DFT results

Crystal  Symmetry  System  Method  Remark  Result
Cu₈Sb(110)  I4/mmm, No. 139  11.0 Å film  MS1  -  work function 4.5 eV
RbFeSe₂  C2/c, No. 15  neutral Se vacancy defect, 32-atom cell  HSE06  -  theoretical maximum gap around the Fermi energy 2.090 eV; theoretical E_gap (HOMO-LUMO) 2.090 eV; total spin magnetic moment of the cell 0.000 μ_B; highest spin moment of any atom 3.712 μ_B
Zn2Si  Fm-3m  -  WC  -  atomic volume 16 Å3/atom
Hf4SiP  P4/mcc  -  rev-vdW-DF2  doubtful: it includes the strain energy of another functional's geometry  E_f -0.9 eV atom⁻¹
CaMnGe₂O₇  C2, No. 5  neutral Ar interstitial defect, 33-atom cell  TASK  -  total spin magnetic moment of the cell 9 μ_B; highest spin moment of any atom 3.114 μ_B
Rh₃CoNi₃Al₇  P1, No. 1  -  OFR2  -  density of electronic states g(E) within roughly 0.4 eV on either side of the Fermi level 0.508 states/eV per atom
Mg₂Ga(101̄0)  R32, No. 155  7.7 Å film  HSE12  doubtful: it includes the strain energy of another functional's geometry  specific surface energy 0.7 J/m2
cobalt(II) telluride  P4/nmm, No. 129  -  r2SCAN+rVV10  -  cell length a 3.711 Å; cell length c 6.043 Å
Sc5InAl2  I4/mcm  neutral Sc vacancy (12-fold site), 32-atom cell  r2SCAN  -  density of electronic states g(E) within roughly 0.4 eV on either side of the Fermi level 0.970 states/eV per atom
HgZnSe₂  -  (100)-oriented film, about 11 Å thick ({10-10} on the underlying hexagonal axes)  PBEsol  -  E_vac − E_VBM 5.5 eV
Hf₂TaNbGe₂  Immm, No. 71  -  r2SCAN  -  E_f -0.7 eV atom⁻¹
chalcopyrite magnesium silicon arsenide  -  Bi dopant on a Mg site, 1 in 16  r2SCAN  -  substitution energy E_sub 3.2 eV